Computed values

- Si(100)-(2×1):Cl with one Cl per dimer Si atom, one impact of a neutral 50 eV Ar atom, incident along the normal, on a line that passes 0.51 Å from Cl 1.9 Å above the top and 0.27 Å from Si at the top, slab at 0 K, at the moment of the greatest force on the projectile: RPBE on r2SCAN geometries (remark: not checked against measurements; one trajectory, not a mean) P.E. w.r.t. the resting slab and a non-interacting projectile 22.85 eV
- bare W(100), one impact of a neutral 8 eV He atom, incident along the normal, on a line that passes 0.93 Å from W at the top and 1.44 Å from W 1.5 Å below the top, slab at 0 K, at the moment of the greatest force on the projectile: PBEsol on r2SCAN geometries (remark: not checked against measurements; one trajectory, not a mean) P.E. w.r.t. the resting slab and a non-interacting projectile 4.57 eV
- HfO₂(1̄11) (monoclinic, fluorinated, 18.3 F/nm²), one impact of a neutral 35 eV Ar atom, incident along the normal, aimed at a point 0.1 Å from the highest Hf atom, on a line that passes 0.54 Å from F 1.8 Å above the top and 0.10 Å from Hf at the top, slab at 0 K, at the moment of the greatest force on the projectile: r²SCAN (remark: not checked against measurements; one trajectory, not a mean) P.E. w.r.t. the resting slab and a non-interacting projectile 12.17 eV
- bare (111) face of Pt, one impact of a neutral 6.8 eV Xe atom, incident angle 45° (0° = normal), undeflected path 1.53 Å from one Pt and 1.54 Å from a second, both in the topmost layer, sample at 0 K, frame with the highest force on the projectile: r²SCAN (remark: not checked against measurements; one trajectory, not a mean) P.E. w.r.t. the resting slab and a non-interacting projectile 2.47 eV